{"formula": "GeHf₃O₈", "sg": "P-43m, no. 215", "xc": "HSE06@PBE", "computed VBM–CBM gap [eV]": 6.2}
{"formula": "litharge-type tin monoxide", "xc": "optB86b-vdW", "C44 [GPa]": 30.54, "νH": 0.247}